Crystal; Space group; Theory; Resistivity at 300 K [μΩ cm]
NbTa2Mo6; P-31m; r2SCAN meta-GGA; 5.0
Ti2MoAl; P4/mmm, tetragonal; GGA-PBEsol; 26.4
TaMoRu3Rh3; P-6m2, hexagonal; r2SCAN meta-GGA; 18.5
Na5Al2; R-3m, rhombohedral; r2SCAN meta-GGA; 50.3